Simulation summary

DFT (r2SCAN) gives Cr₈GaZn₃S₁₆ (R3m) a highest phonon frequency of 391 cm-1, a mean phonon frequency of 247 cm-1, a Debye temperature of the mean phonon frequency of 475 K, a widest phonon gap of 0 cm-1, a zero point energy of 46.0 meV/atom and an isochoric specific heat at 298 K of 0.514 J/(g K).